DFT results

DFT-PBEsol predicts that wurtzite-type AlN with zinc substituted on 25% and molybdenum on 8.33% of the cation sites (cell and ions relaxed to zero stress, single Al32Zn12Mo4N48 SQS cell) (remark: not checked against measurements) has an a-axis lattice parameter of 3.173 angstrom and a cell parameter c of 5.080 angstrom.
rev-vdW-DF2 gives an ordered monolayer of the thiol C4H10S (R-SH → RS* + ½ H2, R = butyl) on clean Ta(110) (5.21 molecules/nm², 2 per cell) (remark: this kind of calculation missed its lab check) a ML thickness (top atom of uncoated substrate to top atom of film, leaving out H) of 6.4 angstrom.
binary-encounter-Bethe (BEB) theory on Hartree-Fock orbitals with an ωB97M-V threshold gives gaseous CoCl2(NH2) (name: amidodichlorocobalt) (remark: not checked against measurements; Hartree-Fock's electronic state may differ from DFT's) a total electron-impact ionization cross section at 100 eV of 10.8 Å², a total electron-impact ionization cross section at 200 eV of 8.79 Å², a total electron-impact ionization cross section at 500 eV of 5.32 Å² and a total electron-impact ionization cross section at 1000 eV of 3.29 Å².
LAK with a full core hole on r2SCAN geometries predicts that an O atom (neighbours Zn at 1.88 Å (which has 4 O), Zn at 1.98 Å (4 O), Zn at 2.05 Å (4 O), In at 2.28 Å (6 O)) in amorphous ternary oxide containing indium and zinc in a mole ratio of 1 to 3 (sample 3, generated by quenching, no defect introduced, smeared by 1 eV, energy axis anchored to the peak position measured for ZnO) (remark: such values missed their lab check; a learned potential made the glass) has a leading-edge position of the O K-edge XAS at σ_abs = 0.25 Mb of 531.60 eV, an O K-edge XAS centroid (528–548 eV) of 538.53 eV, an E_peak (O K-edge XAS, peak 1 of 3) of 534.8 eV, an energy position of oxygen K-edge XANES peak 2 of 3 of 537.9 eV and an O K-edge XANES peak position (peak 3 of 3) of 544.3 eV.
DFT-HSE06 gives interstitial H near the interface of SiO2 on the polar faces of 4H-SiC (1.0 Å into the 4H-SiC from interface 1, the Si face, (0001), of 4H-SiC against SiO2, bonded to 1 C + 1 Si at charge +1, bonded to 3 Si at charge -1) (remark: one site in one model; a metastable level; this method missed its lab check; includes rebonding) a vertical (0 → +1) level relative to the valence band maximum of 4H-SiC of 1.47 eV, a reorganization energy in the final charge state, q = 0 → +1 of 1.03 eV and a ΔQ (+1/0) of 2.9 amu^½ Å.
r2SCAN-D4//ωB97X-D3(BJ) predicts that the gas-phase dissociation In(OMe) → In + OCH3 (remark: not checked against measurements) has a bond dissociation energy at 0 K of 3.28 eV.
binary-encounter-Bethe (BEB) theory on Hartree-Fock orbitals with an ωB97M-V threshold predicts that gaseous TaClBr3 (name: tribromochlorotantalum) (remark: not checked against measurements; Hartree-Fock's electronic state may differ from DFT's) has a total electron-impact ionization cross section at 50 eV of 17.6 Å², a total electron-impact ionization cross section at 70 eV of 18.1 Å², a total electron-impact ionization cross section at 100 eV of 17.2 Å², a total electron-impact ionization cross section at 200 eV of 13.1 Å², a total electron-impact ionization cross section at 500 eV of 7.48 Å² and a total electron-impact ionization cross section at 1000 eV of 4.48 Å².
DFT-HSE06 predicts that the carbon–phosphorus complex (CO–PSi) in alpha-quartz silica (charge +1, spin 1, about C1 symmetry, nucleus: O with 2 Si at 1.61 to 1.62 Å, 2.7 Å from the atom with the most spin) has a ¹⁷O principal hyperfine coupling constant (smallest in magnitude) of -7.76 MHz, an intermediate-magnitude principal value of the ¹⁷O hyperfine tensor of -8.74 MHz, a principal component of A(¹⁷O) with the largest absolute value of -15.4 MHz and a core contribution to the ¹⁷O Fermi contact term of 1.98 MHz.
scalar-relativistic PBE0 predicts that a two-atom system of uncharged C and Ne in free space (lowest state found, E(AB) − E(A) − E(B)) (remark: not checked against measurements) has an interaction potential at an internuclear distance of 1.3 Å of 3.292 eV, an interaction potential at an internuclear distance of 1.4 Å of 2.277 eV, an interaction potential at an internuclear distance of 1.5 Å of 1.575 eV, an interaction potential at an internuclear distance of 1.6 Å of 1.081 eV, an interaction potential at an internuclear distance of 1.8 Å of 0.493 eV and an interaction potential at an internuclear distance of 2 Å of 0.212 eV.
RPBE//rev-vdW-DF2 gives MoCp(CO)2(NO) adsorbed on Mo(321) (remark: the same calculation in rev-vdW-DF2 missed its lab check on binding energies) an adsorption Gibbs free energy ΔG_ads(T, p) at T = 200 °C and p = 10 Pa, harmonic approximation of -1.70 eV, an adsorption Gibbs free energy ΔG_ads(T, p) at T = 300 °C and p = 10 Pa, harmonic approximation of -1.35 eV and an adsorption Gibbs free energy ΔG_ads(T, p) at T = 400 °C and p = 10 Pa, harmonic approximation of -1.00 eV.
HSE06 on r2SCAN geometries predicts that an In atom (with a share of the trapped electrons; neighbours O at 2.10, 2.12, 2.18 and 2.34 Å; nearest metal In at 2.93 Å; 1.58 Å from the defect) at an O vacancy holding one H (charge -1; as H on metal; the missing O was bonded to 2 In, 1 Ga and 1 Zn; nearest metals In at 1.6 Å, In at 2.0 Å, Zn at 2.2 Å, Ga at 3.3 Å and Ga at 3.4 Å) in am-InGaZnO4 (remark: such values missed their lab check, which had only other elements; a learned potential made the glass; metals trap two of the electrons, and in HSE06 such forms are almost never as stable as charge +1) has a ¹¹⁵In NMR quadrupolar coupling parameter C_Q of 258 MHz and a η_Q of 0.30.
PBE0-D3(BJ)//ωB97X-D3(BJ) gives the gas-phase dissociative ionization e⁻ + CoEt(CO)3 → Co(CO)3 + C2H5⁺ + 2 e⁻ (remark: not checked against measurements; the double hybrid and the other functionals disagree) an E_th (thermochemical, 0 K) of 9.81 eV.
PBE0-D3(BJ)//ωB97X-D3(BJ) predicts that gaseous WF3Cl2⁻ (triplet, anion of: dichlorotrifluorotungsten) (remark: the singlet is spin-contaminated, so the true gap is probably about twice this) has an E(singlet) − E(triplet) of 0.37 eV.
DFT-PBEsol gives a 4-atom Ir cluster on monolayer WSe2 (lowest form found, unreacted with the surface) (remark: the same calculation in r2SCAN+rVV10 missed its lab check) a cluster binding energy per atom vs. separated adatoms on the surface (positive = bound) of 1.39 eV, an energy to remove one atom from the cluster as an isolated adatom of 2.23 eV, an excess energy per atom relative to the bulk metal of 3.54 eV and an energy released per atom on forming the adsorbed cluster from free gas-phase atoms (positive if exothermic) of 4.84 eV.
ωB97M-V//ωB97X-D3(BJ) gives gaseous SiH2(CH2SiMe3) (name: dihydrido(trimethylsilylmethyl)silicon) (remark: not checked against measurements) an adiabatic ionisation energy to the rearranged cation of 5.98 eV.
a collision-limit estimate on r2SCAN-D4//PBE0-D3(BJ) gives the gas-phase reaction YCp2(NEt2) → YCp2 + NEt2 (remark: not checked against measurements) a log10 of the upper limit to the high-pressure-limit rate constant (s⁻¹) at 200 °C of -15.9, a log10 of the upper limit to the high-pressure-limit rate constant (s⁻¹) at 300 °C of -9.6 and a log10 of the upper limit to the high-pressure-limit rate constant (s⁻¹) at 400 °C of -5.2.